At the r2SCAN+SOC level, the point defect v_{Pt}^{0} (11-fold site) in monoclinic Pt4Sn [C2/c] (supercell of 30 atoms, under platinum-rich conditions) (remark: doubtful: it includes the strain energy of another functional's geometry) shows a defect formation energy of 0.85 eV.

According to MACE-MPA-0 (machine-learned potential), the point defect v_{Mg}^{0} (next to 4 Gd and 4 Mg) in cubic Mg3Gd [Fm-3m] (supercell of 32 atoms, under magnesium-rich conditions) (remark: not the ground state) has a defect formation energy of 0.76 eV.

At the r2SCAN level, the point defect Ge_{Si}^{0} (site 2 of 5) in orthorhombic ordered W0.75Mo0.25Ge0.25Si1.75 [Imm2] (36-atom simulation cell, with respect to the elemental phases) shows a defect formation energy of 0.77 eV.

At the SevenNet-l3i5 (machine-learned potential) level, the point defect O_{i}^{0} in triclinic LaIrZn11 [P-1] (26-atom simulation cell, with respect to the elemental phases) shows a defect formation energy of -2.33 eV.

According to HSE06, the point defect O_{i}^{0} in tetragonal ordered Cd0.5Zn0.5S [P-4m2] (32-atom simulation cell, with respect to the elemental phases) (remark: doubtful: it includes the strain energy of another functional's geometry) has a defect formation energy of 0.47 eV.

According to r2SCAN, a neutral Cr vacancy in HgCr2Se4 [Fd-3m] (28-atom cell, from the pure elements) has a defect formation energy of 4.22 eV.

At the LDA level, the point defect v_{Si}^{0} (site 3 of 4) in orthorhombic ordered Sn0.1Si0.4Ge0.5 [Imm2] (30-atom simulation cell, with respect to the elemental phases) (remark: doubtful: it includes the strain energy of another functional's geometry) shows a defect formation energy of 3.00 eV.

According to r2SCAN, the point defect Rb_{Cs}^{0} in tetragonal CsRbTe [P4/nmm] (24-atom simulation cell, with respect to the elemental phases) has a defect formation energy of 0.08 eV.

At the HSE06 level, the point defect v_{N}^{0} (site 1 of 7) in orthorhombic Sc4In3N7 [Imm2] (28-atom simulation cell, with respect to the elemental phases) (remark: doubtful: it includes the strain energy of another functional's geometry) shows a defect formation energy of 2.51 eV.

According to LDA, a neutral Cd-on-Mg antisite in MgCd2ZnO4 [P2/m] (32-atom cell, from the pure elements) (remark: doubtful: it includes the strain energy of another functional's geometry) has a defect formation energy of 3.51 eV.

At the r2SCAN-L level, the point defect Te_{S}^{0} (next to 2 Cd and 2 Hg) in monoclinic ordered Cd0.5Hg0.5S0.5Te0.5 [Pm] (24-atom simulation cell, with respect to the elemental phases) (remark: doubtful: it includes the strain energy of another functional's geometry) shows a defect formation energy of 0.45 eV.

According to PBEsol, the point defect N_{Ge}^{0} in hexagonal Ti5Ge3N [P63/mcm] (36-atom simulation cell, with respect to the elemental phases) has a defect formation energy of 1.22 eV.

According to r2SCAN, a neutral Ba vacancy (9-fold site) in Ba3Ti2O6 [I4/mmm] (44-atom cell, from the pure elements) has a defect formation energy of 1.83 eV.

According to PET-OMAD-S (machine-learned potential), the point defect N_{i}^{0} in rhombohedral Cu5Ge [R32] (supercell of 24 atoms, under copper-rich conditions) has a defect formation energy of 1.92 eV.

At the vdW-DF3-opt2 level, the point defect v_{P}^{0} (next to 3 B) in orthorhombic Ga2B3P5 [Imm2] (30-atom simulation cell, with respect to the elemental phases) (remark: doubtful: it includes the strain energy of another functional's geometry) shows a defect formation energy of 2.72 eV.

At the HSE06 level, the point defect v_{Zr}^{0} (site 1 of 2) in triclinic Zr4Ti3N7 [P-1] (28-atom simulation cell, with respect to the elemental phases) (remark: doubtful: it includes the strain energy of another functional's geometry) shows a defect formation energy of 2.76 eV.

At the rVV10 level, the point defect S_{W}^{0} (site 2 of 3) in orthorhombic ordered W0.75Mo0.25S0.5Te1.5 [Pmm2] (48-atom simulation cell, with respect to the elemental phases) shows a defect formation energy of 3.12 eV.

According to PBEsol, the point defect v_{Al}^{0} (site 2 of 4) in trigonal InAl2P3 [P3m1] (48-atom simulation cell, with respect to the elemental phases) has a defect formation energy of 4.78 eV.

At the SCAN+rVV10 level, the point defect v_{As}^{0} (site 2 of 2) in orthorhombic Ga4NAs3 [Amm2] (32-atom simulation cell, with respect to the elemental phases) (remark: doubtful: it includes the strain energy of another functional's geometry) shows a defect formation energy of 1.78 eV.

At the BEEF-vdW level, a neutral Mo-on-Ta antisite in Ti2TaMo2 [R-3m] (35-atom cell, from the pure elements) (remark: doubtful: it includes the strain energy of another functional's geometry) shows a defect formation energy of 0.11 eV.

According to PET-OMat-S (machine-learned potential), the point defect Zn_{Te}^{0} (site 1 of 3) in trigonal MgZn5S3Te3 [P3m1] (36-atom simulation cell, with respect to the elemental phases) has a defect formation energy of 2.92 eV.

At the PBEsol level, the point defect v_{In}^{0} (site 2 of 3) in trigonal Ag4CuIn3 [P3m1] (32-atom simulation cell, with respect to the elemental phases) (remark: doubtful: the cells may differ in a second way, such as a distortion that only some of them made, so their differences needn't come from the stated change) shows a defect formation energy of 0.44 eV.

According to r2SCAN+D3(BJ)-ATM, the point defect v_{Ir}^{0} (site 3 of 3) in orthorhombic WIr2Rh [Amm2] (32-atom simulation cell, with respect to the elemental phases) has a defect formation energy of 2.76 eV.

At the r2SCAN+rVV10 level, the point defect Se_{Pt}^{0} in a sheet of MnPt2Se6 (27-atom simulation cell, with respect to the elemental phases) (remark: doubtful: it includes the strain energy of another functional's geometry) shows a defect formation energy of 1.84 eV.

According to BEEF-vdW, the point defect v_{Ni}^{0} (next to 6 Mn, 4 Ni and 2 Pt) in orthorhombic Mn5PtNi6 [Pmmm] (24-atom simulation cell, with respect to the elemental phases) (remark: doubtful: it includes the strain energy of another functional's geometry) has a defect formation energy of 1.12 eV.

According to HSE06, the point defect Ga_{In}^{0} (site 1 of 3) in trigonal ordered In0.375Ga0.125Al0.5P [P3m1] (48-atom simulation cell, with respect to the elemental phases) (remark: doubtful: it includes the strain energy of another functional's geometry) has a defect formation energy of -0.51 eV.

At the HSE06 level, a neutral Ir vacancy (14-fold site) in Mg2Ir5AlB2 [P4/mbm] (40-atom cell, from the pure elements) (remark: doubtful: it includes the strain energy of another functional's geometry) shows a defect formation energy of 2.47 eV.

At the PBEsol level, a neutral Lu vacancy in KLuO2 [R-3m] (28-atom cell, from the pure elements) shows a defect formation energy of 12.27 eV.

According to rev-vdW-DF2, the point defect Ag_{Sn}^{0} (site 1 of 3) in tetragonal Sr2Ir3AgSn4 [P-4m2] (30-atom simulation cell, with respect to the elemental phases) (remark: doubtful: it includes the strain energy of another functional's geometry) has a defect formation energy of 1.02 eV.

According to r2SCAN, the point defect v_{Pd}^{0} in tetragonal PtPdNi2 [P4/mmm] (32-atom simulation cell, with respect to the elemental phases) (remark: doubtful: it includes the strain energy of another functional's geometry) has a defect formation energy of 1.29 eV.

According to HSE06, the point defect v_{O}^{0} in rhombohedral Sr2RuRhO6 [R-3] (30-atom simulation cell, with respect to the elemental phases) (remark: doubtful: it includes the strain energy of another functional's geometry) has a defect formation energy of 2.87 eV.

According to PBEsol, the point defect v_{Ga}^{0} (site 2 of 2) in tetragonal LiAgGa2S4 [I-4] (32-atom simulation cell, with respect to the elemental phases) (remark: doubtful) has a defect formation energy of 5.04 eV.